Simulation summary

Task: estimate the PBEsol result for CuSnBi intermetallic (P63mc, hexagonal) (at p = 2 GPa) (remark: without LO-TO splitting).
Answer: top optical phonon 181 cm-1

Task: estimate the PBEsol result for Y3Cu2Al intermetallic (P4/mmm, tetragonal) (remark: without LO-TO splitting).
Answer: top optical phonon 244 cm-1

Task: estimate the PBEsol result for TaIrSi (F-43m) (remark: without LO-TO splitting).
Answer: top optical phonon 288 cm-1

Q: What does GFN1-xTB (tight binding) give for Ag2HgCl2Br2 (C2) (remark: doubtful: it relaxed to a cell whose proportions differ from the given one's by over 8%; without LO-TO splitting)?
A: The top optical phonon is 220 cm-1.

Task: estimate the rVV10+SOC result for MgIrCuGa (F-43m) (remark: without LO-TO splitting).
Answer: top optical phonon 296 cm-1

Task: estimate the r2SCAN result for CoPdAgIn intermetallic (Pmmm, orthorhombic) (remark: without LO-TO splitting).
Answer: top optical phonon 196 cm-1

As measured, CdIn2S4 (spinel, Fd-3m) has a highest zone-centre phonon of 366 cm⁻¹ (300 K, A1g, Raman).
Q: What does r2SCAN give for cadmium indium sulfide (CdIn2S4) (I-42m, tetragonal) (remark: without LO-TO splitting)?
A: The top optical phonon is 326 cm-1.

Task: estimate the r2SCAN result for BeCdGeS3O (P1, triclinic) (+2% (010) biaxial strain, out-of-plane dimension fixed) (remark: without LO-TO splitting).
Answer: top optical phonon 779 cm-1

Task: estimate the N12 result for cobalt nickel phosphide (CoNiP) (P4/nmm, tetragonal) (remark: without LO-TO splitting).
Answer: top optical phonon 496 cm-1

Q: What does PBEsol give for Sc2SSe2 (Immm) (remark: without LO-TO splitting)?
A: The top optical phonon is 294 cm-1.

Q: What does r2SCAN give for Nb5Fe (P4/mmm) (+0.8% biaxial strain in the (001) plane) (remark: without LO-TO splitting)?
A: The top optical phonon is 234 cm-1.

Task: estimate the HSEsol result for PbTa2O6 (C2/m) (remark: without LO-TO splitting).
Answer: top optical phonon 863 cm-1

Task: estimate the r2SCAN result for ScCu4Cd intermetallic (F-43m, cubic) (+2.4% (110) biaxial strain, out-of-plane dimension fixed) (remark: without LO-TO splitting).
Answer: top optical phonon 275 cm-1

Q: What does PBEsol give for CoInSn4 intermetallic (P4/mmm, tetragonal) (remark: without LO-TO splitting)?
A: The top optical phonon is 166 cm-1.

Task: estimate the PBEsol result for Na2RuBr6 (Fm-3m) (remark: without LO-TO splitting).
Answer: top optical phonon 254 cm-1

Q: What does HISS give for β-ZrSi (remark: without LO-TO splitting)?
A: The top optical phonon is 414 cm-1.